r2SCAN+rVV10 gives the (101) face of ZrO₂ in the monoclinic P21/c phase (Δμ_H2O = -1.0 eV (vs. the gas-phase H2O molecule, 0 K), most stable termination identified) (remark: this method missed its lab check) an E_surf of 1.20 J/m².